{"compound": "tetragonal KCu6P2", "space_group": "#123", "method": "DFT-r2SCAN", "mass density [g/cc]": 5.46, "energy relative to competing phases [meV per atom]": 21, "cohesive energy (E_coh) [eV atom⁻¹]": 3.63, "DOS(EF) [per eV per atom]": 0.33}
{"compound": "rhombohedral ZnAlAsSe", "space_group": "#160", "method": "derived from AMSET without the carriers' screening of phonons (r2SCAN's bands fitted to HSE06's, with spin-orbit coupling), and from the phonons' Boltzmann equation (r2SCAN)", "maximum n-type thermoelectric figure of merit at 600 K (κL scaled from 300 K)": 0.0428}